[rev-vdW-DF2] saddle point for F migration into the Si/Ti-terminated (0001) surface of Ti₅Si₃, 2.1 F atoms/nm², between its most stable site on the surface and that up to 2.15 Å deep: vibrational frequency of F in the fixed host (lower of two modes across the path) = 409 cm⁻¹, vibrational frequency of F in the fixed host (higher of two modes across the path) = 409 cm⁻¹
[rev-vdW-DF2] transition state of fluorine in-diffusion at the scandium-terminated ScSi(010) surface, axes c < a < b, 1.7 F atoms/nm², between its most stable site up to 2.15 Å deep and that 2.15 to 4.3 Å deep: vibrational frequency of F in the fixed host (lower of two modes across the path) = 244 cm⁻¹, vibrational frequency of F in the fixed host (higher of two modes across the path) = 397 cm⁻¹
[rev-vdW-DF2] F at a subsurface interstitial site of the Co/Si-terminated CoSi(100) surface, the most weakly bound atom of an adsorbed layer of 5.1 F atoms/nm² (4 per cell), with the others left on the surface, most stable site 2.15 to 4.3 Å deep (remark: metastable, as a structure with a displaced host atom lies lower): vibrational frequency of F in the fixed host (lowest of three modes) = 209 cm⁻¹, vibrational frequency of F in the fixed host (middle of three modes) = 348 cm⁻¹, vibrational frequency of F in the fixed host (highest of three modes) = 491 cm⁻¹
[rev-vdW-DF2] fluorine interstitial in the subsurface region of tetragonal WSi₂(112) (Si-terminated), the most weakly bound atom of an adsorbed layer of 9.7 F atoms/nm² (8 per cell), with the others left on the surface, most stable site 2.15 to 4.3 Å deep (remark: metastable, as a structure with a displaced host atom lies lower): vibrational frequency of F in the fixed host (lowest of three modes) = 233 cm⁻¹, vibrational frequency of F in the fixed host (middle of three modes) = 299 cm⁻¹, vibrational frequency of F in the fixed host (highest of three modes) = 674 cm⁻¹